First-principles data

Hf2TiN3 in I4/mmm, no. 139, tin substituting for hafnium (Sn_Hf), 1/10 substitution
functional: DFT-PBE
density of states N(E) averaged over approximately E_F ± 0.4 eV: 0.369 states/eV per atom

WMoO2S2 in P-6m2, no. 187, antimony substituting for molybdenum (Sb_Mo), ε_biaxial = -1%, strain plane (0001) in the ordered-cell basis, doping level 1/4
functional: DFT-r2SCAN
density of states N(E) averaged over approximately E_F ± 0.4 eV: 0.271 states/eV per atom

Al2Ni in P-3m1, no. 164, neutral interstitial hydrogen (H_i), 27 atoms per supercell
functional: DFT-r2SCAN
density of states N(E) averaged over approximately E_F ± 0.4 eV: 0.376 states/eV per atom

CaPd2Ge2 in I4/mmm, no. 139
functional: DFT-r2SCAN
density of states N(E) averaged over approximately E_F ± 0.4 eV: 0.480 states/eV per atom

Ag6InSn in P4/mmm, no. 123
functional: DFT (LDA)
remark: doubtful
density of states N(E) averaged over approximately E_F ± 0.4 eV: 0.317 states/eV per atom

SrCu2Sb2 in P4/nmm
functional: DFT-r2SCAN
density of states N(E) averaged over approximately E_F ± 0.4 eV: 0.282 states/eV per atom

Co3NiSi8 in Cmmm, no. 65, neutral nickel-on-cobalt antisite defect (Ni_Co) (site 2 of 2), 24 atoms per supercell
functional: DFT-PBEsol
density of states N(E) averaged over approximately E_F ± 0.4 eV: 0.219 states/eV per atom

TiZrCN in P4mm, no. 99, vanadium substituting for zirconium (next to 5 C and 1 N), doped with 12.5% vanadium
functional: DFT (LDA)
density of states N(E) averaged over approximately E_F ± 0.4 eV: 0.296 states/eV per atom

LaB5C in P4mm, no. 99
functional: DFT-PBE
density of states N(E) averaged over approximately E_F ± 0.4 eV: 0.246 states/eV per atom

TiTaAl4 in Amm2, Ge substituting for Al (site 3 of 4), 1 in 24
functional: RPBE
density of states N(E) averaged over approximately E_F ± 0.4 eV: 0.454 states/eV per atom

Sr2RuNbO6 in I4/m, no. 87, neutral strontium vacancy (V_Sr), 30 atoms per supercell
functional: PW91
density of states N(E) averaged over approximately E_F ± 0.4 eV: 0.299 states/eV per atom
spin polarization near E_F: -58.26 %
total spin moment m_s of the cell: 4.999 μ_B
largest atomic spin magnetic moment: 1.183 μ_B

NbSiC2 in P63mc, no. 186
functional: r2SCAN+D3(BJ)-ATM
density of states N(E) averaged over approximately E_F ± 0.4 eV: 0.383 states/eV per atom

BAlSb2 in R3m, no. 160, neutral aluminum vacancy (V_Al), 28 atoms per supercell
functional: DFT-r2SCAN
density of states N(E) averaged over approximately E_F ± 0.4 eV: 0.182 states/eV per atom

MoSn3S8 in R-3m, no. 166
functional: DFT (LDA)
density of states N(E) averaged over approximately E_F ± 0.4 eV: 0.510 states/eV per atom

Zr2N in P42/mnm, no. 136, neutral interstitial oxygen (O_i), 24 atoms per supercell
functional: DFT-PBEsol
density of states N(E) averaged over approximately E_F ± 0.4 eV: 0.489 states/eV per atom

Hf4C3N in P4/mmm, no. 123, chlorine substituting for nitrogen (Cl_N), 1-in-4 doping, with +1.6% equibiaxial strain parallel to (001)
functional: DFT-PBEsol
density of states N(E) averaged over approximately E_F ± 0.4 eV: 0.193 states/eV per atom